Computed values

1. Ga$_3$AlHg$_2$Se$_4$Te$_4$ (space group C2): r2SCAN energy of formation -0.52 eV per atom
2. CdSiSbAs (space group I212121): PBEsol energy of formation 0.02 eV per atom
3. MoTaS$_4$ (space group Pmma), 2D form, 1 monolayer: r2SCAN (remark: doubtful: it includes the strain energy of another functional's geometry) energy of formation -1.08 eV per atom
4. AuMgBaSiGe (space group C222$_1$): r2SCAN energy of formation -0.54 eV per atom
5. La3Rh2In3 (space group C2/m): r2SCAN energy of formation -0.79 eV per atom
6. Ag$_3$CuCa$_4$Te$_4$F$_4$ (space group I-42m): PET-MAD-S 1.6+D3(BJ) (machine-learned potential) energy of formation -2.08 eV per atom
7. Ni$_4$YbAs$_2$ (space group P4$_2$/mnm): r²SCAN+rVV10 (remark: doubtful: it includes the strain energy of another functional's geometry) energy of formation -0.62 eV per atom
8. PbSnPd$_6$Mg$_4$ (space group C2/m): vdW-DF-cx (remark: doubtful: it includes the strain energy of another functional's geometry) energy of formation -0.62 eV per atom
9. Sn$_2$RbKO$_3$ (space group R-3m): LDA (remark: doubtful: it includes the strain energy of another functional's geometry) energy of formation -1.64 eV per atom
10. CaAs (space group P-62m): r2SCAN energy of formation -1.29 eV per atom
11. HfZrAg (space group P4/mmm): r²SCAN+SOC (remark: doubtful: it includes the strain energy of another functional's geometry) energy of formation -0.11 eV per atom
12. Ga$_4$HgSb$_4$Te (space group R3m): optPBE-vdW (remark: doubtful: it includes the strain energy of another functional's geometry) energy of formation -0.12 eV per atom
13. Y3NiTe (space group P21/m): HSE06 energy of formation -0.81 eV per atom
14. HgLiRb$_2$F$_6$ (space group Fm-3m): r²SCAN-L energy of formation -2.28 eV per atom
15. InTi$_3$ (space group Pmmn): r2SCAN energy of formation -0.19 eV per atom
16. CaH$_2$PbO$_2$Br$_2$ (space group Cm): PBEsol energy of formation -1.61 eV per atom
17. SnNi$_2$As (space group Pmmn): HSE06 (remark: doubtful: it includes the strain energy of another functional's geometry) energy of formation -0.35 eV per atom
18. Hg$_3$Cd$_3$SeTe$_5$ (space group P3m1): r2SCAN energy of formation -0.37 eV per atom
19. Sn$_2$SrBaO$_4$ (space group Pmm2): MACE-MPA-0 (machine-learned potential) energy of formation -2.08 eV per atom
20. Mg7CdSi4 (space group P-43m): r2SCAN energy of formation -0.16 eV per atom
21. Ru3Ir (space group Pmmn): r2SCAN energy of formation -0.06 eV per atom
22. RuRh4Pt7 (space group P-3m1): vdW-DF3-opt1 (remark: doubtful: it includes the strain energy of another functional's geometry) energy of formation 0.01 eV per atom
23. Sn$_2$In$_4$Ag$_3$Au$_3$Pd$_3$ (space group R3): PBEsol energy of formation -0.22 eV per atom
24. GaAlLi$_2$Te$_4$ (space group Pc): r2SCAN energy of formation -0.81 eV per atom
25. Rb2Cu2HfTe4 (space group C2/m): r²SCAN+SOC (remark: doubtful: it includes the strain energy of another functional's geometry) energy of formation -0.84 eV per atom
26. Ir$_2$Ca$_3$B (space group C2/c): r²SCAN+D3(BJ)-ATM energy of formation -0.51 eV per atom
27. Y$_2$S$_3$ (space group Pnma): LDA (remark: doubtful: it includes the strain energy of another functional's geometry) energy of formation -2.28 eV per atom [measured: Y2S3 (P21/m): formation enthalpy -1180 kJ/mol (298 K)]
28. GaSc$_2$YO (space group Cmcm): LDA (remark: doubtful: it includes the strain energy of another functional's geometry) energy of formation -1.66 eV per atom
29. GaBi$_3$S$_3$Te$_2$Se (space group Pm): MACE-MPA-0 (machine-learned potential) (remark: doubtful: it includes the strain energy of another functional's geometry) energy of formation -0.35 eV per atom
30. SnCu$_2$Sr (space group P6$_3$/mmc): PBEsol energy of formation -0.26 eV per atom
31. Ag$_3$Pt$_2$ (space group P4$_2$/m): optB88-vdW (remark: doubtful: it includes the strain energy of another functional's geometry) energy of formation 0.03 eV per atom
32. WTaS$_4$ (space group Pmma): r²SCAN+rVV10 energy of formation -1.12 eV per atom